{"compound": "triclinic Co3 Ni4 Ru1 Si4", "space_group": "P1̄", "system": "biaxially strained by -1% in the (100) plane", "method": "DFT-LDA", "N(E) within ~0.4 eV of EF [states/eV per atom]": 0.773}
{"compound": "monoclinic Au2 Ga1 Te3", "space_group": "Cc", "method": "HSE06 hybrid DFT", "N(E) within ~0.4 eV of EF [states/eV per atom]": 0.327}
{"compound": "VW4S6Se4", "space_group": "P3m1", "method": "r2SCAN+rVV10", "N(E) within ~0.4 eV of EF [states/eV per atom]": 0.477, "spin polarization near EF [%]": 19.37, "maximum spin magnetic moment on a single atom [μB]": 1.303}
{"compound": "monoclinic O1 Pb5 Se5", "space_group": "C2/m", "method": "MS-PBEl", "N(E) within ~0.4 eV of EF [states/eV per atom]": 0.426}